Crystal & Symmetry & System & Theory & Result \\
\hline
aluminium arsenide & - & +4.5% uniaxial strain along [001], other dimensions held & PBE & mean nearest-neighbour (NN) spacing 2.521 Å; d_min(Al–first shell) 2.521 Å; maximum distance from Al to its first-shell neighbors 2.521 Å \\
TlSe-type indium(II) telluride & - & -2.25% uniaxial strain along [110], other dimensions held & PBE & mean nearest-neighbour (NN) spacing 3.028 Å; d_min(Te–first shell) 2.846 Å; maximum distance from Te to its first-shell neighbors 2.852 Å \\
Ni4Zn & R-3m & -2.4% uniaxial strain along [0001], other dimensions held & PBE & mean nearest-neighbour (NN) spacing 2.459 Å; d_min(Zn–first shell) 2.502 Å; maximum distance from Zn to its first-shell neighbors 2.537 Å \\
Ni2HfSi2 & I4/mmm & +2% uniaxial strain along [001], other dimensions held & PBEsol & mean nearest-neighbour (NN) spacing 2.381 Å; d_min(Ni–first shell) 2.259 Å; maximum distance from Ni to its first-shell neighbors 2.259 Å \\
InAsSTe2 & - & 2D form, on the lattice of InSbSTe2 & PBE & mean nearest-neighbour (NN) spacing 2.807 Å; thickness between the outermost atoms 6.427 Å; average As-site bond length (3 nearest neighbors) 2.643 Å \\
AlAuMn2 & P4/mmm & on the lattice of Mn2AuZn & PBEsol & mean nearest-neighbour (NN) spacing 2.662 Å; average Al-site bond length (14 nearest neighbors) 2.836 Å \\
Ga2Ti2Ca & P4/nmm & on the lattice of CaTi2Pb2 & PBEsol & mean nearest-neighbour (NN) spacing 2.914 Å; average distance from the Ga site to its first coordination shell 2.919 Å \\
MoWSe2Te2 & P-6m2 & +2.4% biaxial strain in the (0001) plane, other dimensions held & rev-vdW-DF2 & mean nearest-neighbour (NN) spacing 2.660 Å; d_min(W–first shell) 2.732 Å; maximum distance from W to its first-shell neighbors 2.732 Å \\
GeSi2C2Sn & Cm & -3% uniaxial strain along [001], other dimensions held & PBEsol & mean nearest-neighbour (NN) spacing 2.000 Å; d_min(Si–first shell) 1.871 Å; maximum distance from Si to its first-shell neighbors 1.978 Å \\
Zn3K2P2Br2 & Ima2 & +1.5% shear strain between [001] and [100] & PBE & mean nearest-neighbour (NN) spacing 2.612 Å; d_min(K–first shell) 3.405 Å; maximum distance from K to its first-shell neighbors 4.367 Å \\
In2Bi2Te3 & R-3m & on the lattice of Al2Bi2Te3 & PBE+D3(BJ) & mean nearest-neighbour (NN) spacing 2.957 Å; average In-site bond length (6 nearest neighbors) 2.959 Å \\
Bi2Sb2Te3Se3 & - & sheet, -1.6% biaxial strain in its plane & PBE & mean nearest-neighbour (NN) spacing 2.887 Å; thickness between the outermost atoms 7.803 Å; d_min(Sb–first shell) 2.686 Å; maximum distance from Sb to its first-shell neighbors 3.353 Å \\
Pb2CO2 & I-4m2 & on the lattice of Sn2CO2 & PBE+D3(BJ) & mean nearest-neighbour (NN) spacing 2.105 Å; average Pb-site bond length (4 nearest neighbors) 2.139 Å \\
Zn2AsBr & R3m & +1.5% shear strain between [0001] and [1-100] & LDA & mean nearest-neighbour (NN) spacing 2.395 Å; d_min(Zn–first shell) 2.311 Å; maximum distance from Zn to its first-shell neighbors 2.343 Å \\
Mo3TiCN3 & P3m1 & +1.6% biaxial strain in the (0001) plane, other dimensions held & r2SCAN & mean nearest-neighbour (NN) spacing 2.175 Å; d_min(Mo–first shell) 2.155 Å; maximum distance from Mo to its first-shell neighbors 2.269 Å \\
SnAlBa & P-6m2 & on the lattice of BaAlGe & r2SCAN & mean nearest-neighbour (NN) spacing 2.879 Å; average Sn-site bond length (3 nearest neighbors) 2.510 Å \\